formula; system; functional; remark; result
[RuO₃(OH)(H₂O)] in aqueous solution; trigonal bipyramidal, doublet; B3LYP-D4/C-PCM with 12 explicit outer waters; spin-contaminated; "mean bond length from Ru to oxo 1.708 Å; mean bond length from Ru to hydroxide 1.924 Å; mean bond length from Ru to water 2.181 Å; mean number of hydrogen bonds donated to the outer waters 3; mean number of hydrogen bonds accepted from the outer waters 2"
aqueous [RuO4(OH)]⁻; trigonal bipyramidal, singlet; B3LYP-D4/C-PCM with 12 explicit outer waters; a relaxation didn't converge; "mean bond length from Ru to oxo 1.698 Å; mean bond length from Ru to hydroxide 2.276 Å; mean number of hydrogen bonds donated to the outer waters 0.3; mean number of hydrogen bonds accepted from the outer waters 4"